{"formula": "Cs2Zn3Se4", "sg": "No. 72", "xc": "r2SCAN+rVV10", "volume [Å³ per atom]": 28.1}